Simulation summary

## H-terminated diamond(110) contacted by Mo3S4
r2SCAN results
interface energy: -0.26 J m-2

## P42/mnm TiO2(100) grown on Pnma MgB4(101)
r2SCAN+rVV10 results
work of separation per unit area: 1.69 J m-2
d_min (film–substrate): 1.48 Å
interfacial dipole energy: 2.12 eV

## Ag(100) contact to PbI2 monolayer
r2SCAN+rVV10 with HSE06 band edges results
remark: this method failed a lab check: a barrier's change between two contacts, against spectra
p-type SBH: 2.848 eV

## Pm-3m PdCu3(110) grown on Fm-3m CdF2(110)
r2SCAN+rVV10 results
remark: this method failed a lab check: work of separation
work of separation per unit area: 1.54 J m-2

## I-42d CuAlTe2(001) contacted by Pm-3m SrHg(100)
r2SCAN+rVV10 with HSE06 band edges results
remark: this method failed a lab check: a barrier's change between two metals on one substrate
n-type SBH: 1.39 eV
p-type SBH: 0.72 eV

## Fm-3m GeTe(110) on I-42d ZnSnAs2(110)
r2SCAN+rVV10 with HSE06 band edges results
valence band offset ΔE_v (positive if lower in ZnSnAs2): 0.60 eV
conduction band offset ΔE_c (positive if lower in ZnSnAs2): 0.24 eV

## WSe2 on MoSSe
r2SCAN+rVV10 results
E_b: 17.58 meV Å⁻²
interlayer distance: 3.541 Å
interface dipole potential step: -0.019 eV

## Ag(111) on a LaOCl(001) (matlockite type) substrate
r2SCAN+rVV10 with HSE06 band edges results
n-type SBH: 1.63 eV

## P4/mmm CoPt(100) grown on R-3m KYS2(10-11)
r2SCAN+rVV10 results
d_min (film–substrate): 2.29 Å
interfacial dipole energy: 1.35 eV

## Fm-3m Cu(111) grown on Fm-3m Tl2PtCl6(111)
r2SCAN+rVV10 results
d_min (film–substrate): 2.31 Å
interfacial dipole energy: -0.79 eV

## MoSSe on PtSe2
HSE06 with r2SCAN's spin-orbit shift results
computed energy gap of PtSe2: 1.741 eV
computed energy gap of MoSSe: 1.938 eV

## Ir(111) on a SrF2(110) (fluorite type) substrate
r2SCAN+rVV10 results
interfacial distance: 2.22 Å

## Fm-3m YP(100) on I23 Bi12GeO20(110)
r2SCAN+rVV10 with HSE06 band edges results
remark: this method failed a lab check: a barrier's change between two metals on one substrate
p-type SBH: 2.50 eV

## ZnS(001) contacted by ZrMo2
r2SCAN results
interface energy: 0.07 J m-2

## Al0.375Ga0.625As0.8125Sb0.1875/GaAs1−xSbx (x = 0.3125) heterostructure on GaAs(001)
HSE06 with spin–orbit coupling results
conduction band offset ΔE_c (positive if lower in Al0.375Ga0.625As0.8125Sb0.1875): -0.230 eV
valence band offset ΔE_v (positive if lower in GaAs0.6875Sb0.3125): -0.381 eV
computed energy gap of Al0.375Ga0.625As0.8125Sb0.1875: 1.520 eV
computed energy gap of GaAs0.6875Sb0.3125: 0.909 eV

## Pb3Nb gate on a-Al2O3
r2SCAN results
remark: a learned potential made the glass
vacuum work function of the separated metal slab: 3.855 eV
unrelaxed W_ad: 0.277 J m-2

## Na as an interstitial at the interface of SiO2 on Si(001), rough model, 1.69×10¹⁴ per cm²
r2SCAN results
remark: includes band bending; an idealized interface; this method failed its lab check
ΔV_dopant (electron energy, SiO2 − Si): -1.41 eV

## CdZnTe2(001) contacted by Yb
r2SCAN with HSE06 band edges results
remark: this method failed a lab check: a barrier's change between two contacts on one III–V crystal; this method failed a lab check: a barrier's change between two nitrides or other such compounds on Si or Ge
n-type SBH: -0.23 eV
p-type SBH: 1.71 eV

## BaTiO3/LaScxIn1−xO3 (x = 0.25) heterostructure on BaTiO3(001)
a dielectric-dependent hybrid with spin–orbit coupling results
valence band offset ΔE_v (positive if lower in LaSc0.25In0.75O3): -0.017 eV
computed energy gap of BaTiO3: 3.187 eV
computed energy gap of LaSc0.25In0.75O3: 5.525 eV

## AlGaN2(000-1) contacted by ZrGa2
r2SCAN results
interface energy: 1.07 J m-2

## I-42d CdGeAs2(101) on I-42d ZnSnAs2(101), fit 2
r2SCAN+rVV10 with HSE06 band edges results
remark: not checked against measurements
valence band offset ΔE_v (positive if lower in ZnSnAs2): -0.01 eV
conduction band offset ΔE_c (positive if lower in ZnSnAs2): -0.20 eV

## P63/mmc Zr3Al3C5(0001) grown on F-43m CdTe(111)B
r2SCAN+rVV10 results
remark: this method failed a lab check: work of separation
work of separation per unit area: 1.27 J m-2

## Pm-3m YB6(111) grown on P63/mmc Nb2AlC(0001)
r2SCAN+rVV10 results
work of separation per unit area: 3.68 J m-2
d_min (film–substrate): 2.22 Å
ΔΦ (YB6 relative to Nb2AlC): -0.40 eV

## a-SiO2/largely crystalline HfO2 stack with a dipole layer of 50% Mo/50% Yb oxide
r2SCAN results
remark: a learned potential made the glass
shift in threshold voltage: -0.118 V
thickness increase: 3.447 Å
per-cation energy referenced to the corresponding crystalline oxide: -0.090 eV